| Crystal | System | Theory | Remark | Transition-state energy relative to the adsorbed reactant [eV] |
|---|---|---|---|---|
| surface reaction RhCl(CO)<sub>2</sub>_ads → Rh(CO)<sub>2</sub>_ads + Cl_ads on Rh(111) with 7.9 × 10¹⁴ cm⁻² of preadsorbed CO | 1.01 nm² cell | rev-vdW-DF2 | this method missed its lab check on clean surfaces' barriers; an adsorbed state may be short-lived; the barrier may be too high, as the path starts above the reactants' lowest state; the layer rearranges into a higher form than its reference, and a lower one may exist | 0.49 |